First-principles data

Crystal	Space group	System	Functional	Remark	Result	measured
ordered Ga<sub>0.5</sub>Al<sub>0.5</sub>Sb	#8	-	DFT-PBE	-	lowest optical phonon at the zone centre (negative if imaginary) 47.48 cm⁻¹	-
PdNi	#187	-	MEAM (force field)	-	lowest optical phonon at the zone centre (negative if imaginary) 118.0 cm⁻¹	-
zinc blende GaP(110) surface	-	5.8 Å slab	PBEsol+D3(BJ)	-	surface energy 1.20 J/m²	surface energy 1.9 J/m² (zinc-blende, (110) face)
MoNi	P4/mmm	(110) surface, 9.2 Å film	DFT-PBEsol	-	mean distance to the nearest neighbour 2.524 Å; distance between the film's outermost nuclei 7.282 Å; shortest distance between two atoms 2.485 Å	-
VNbCN	#160	-	DFT-PBE	-	density of states within about 0.4 eV of the Fermi level 0.471 states/eV per atom	-
ordered Zr<sub>0.5</sub>Ti<sub>0.5</sub>Si(100) surface	#31	5.6 Å slab	optB88-vdW	-	work function 4.12 eV	-
B2 CsI(110) surface	-	9.9 Å slab	PBE+rVV10L	-	ionization potential 4.92 eV	CsI (Pm-3m): ionisation energy 6.4 eV (photoemission threshold)
Ni	Fm-3m	(001) surface, 8.7 Å film	DFT-PBEsol	-	work function 5.05 eV	work function 5.22 eV ((001) face)
AuAg(11-20) surface	#166	8.8 Å slab	DFT-PBE	doubtful	density of states within about 0.2 eV of the Fermi level 0.249 states/eV per atom	-
Na2CO3	C2/m	-	DFT-PBEsol	-	mean distance from Na to its 6 nearest neighbours 2.469 Å	-
ordered PbS<sub>0.5</sub>Se<sub>0.5</sub>(100) surface	#59	6.5 Å slab	PET-OMat-S (machine-learned potential)	-	surface energy 0.53 J/m²	-
ZrTi<sub>3</sub>SO<sub>7</sub>	#8	-	SevenNet-0+D3(BJ) (machine-learned potential)	-	highest zone-centre vibration of the computed cell 807.7 cm⁻¹	-
ordered In<sub>0.5</sub>Ga<sub>0.5</sub>S<sub>0.5</sub>Se<sub>0.5</sub>	#160	nanosheet, thickness of 2 layers	r2SCAN+D3(BJ)	-	mean electron effective mass 0.18 electron masses	-
zinc blende GaAs(110) surface	#216	14.2 Å slab	bond-order (force field)	-	surface energy 1.09 J/m²	surface energy 0.86 J/m² (zinc-blende, (110) face)
ordered InAl<sub>0.5</sub>Ga<sub>0.5</sub>O<sub>3</sub>	#146	Zn on the In site (site 2 of 2), 12.5% Zn doping	DFT-PBEsol	-	net spin moment of the cell 0.978 μB; largest spin moment on one atom 0.084 μB	-
ordered Cs<sub>0.5</sub>K<sub>0.5</sub>Br<sub>0.5</sub>I<sub>0.5</sub>	#25	neutral Br vacancy, +1% biaxial epitaxial strain on (100) (ordered-phase indexing), 32-atom simulation cell	DFT-PBEsol	-	mean outward shift of the defect site's first shell of neighbours 0.115 Å; largest shift of a host atom 0.613 Å	-